| Compound | Space group | Theory | Remark | ΔE_f [eV per atom] |
|---|---|---|---|---|
| In4AsP3S8Se8 | C2 | PET-OMat-S+D3(BJ) (machine-learned potential) | - | -0.32 |
| MgY2Rh3 | P-3m1 | r²SCAN+SOC | doubtful: it includes the strain energy of another functional's geometry | -0.78 |
| Sr2Hg4In2BiSb | Cm | HSE06 | doubtful: it includes the strain energy of another functional's geometry | -0.41 |
| K2AgNiBr6 | R-3 | SevenNet-0 (machine-learned potential) | - | -1.01 |
| rubidium hexafluorobromate | R-3m | r2SCAN | - | -1.61 |
| BaCaZn | P4/mmm | LDA | - | -0.06 |
| Sc5GaTe4 | I4/m | LDA | doubtful: it includes the strain energy of another functional's geometry | -1.11 |
| Pt3Pd2Zn4 | P-3m1 | BLYP | doubtful: it includes the strain energy of another functional's geometry | -0.45 |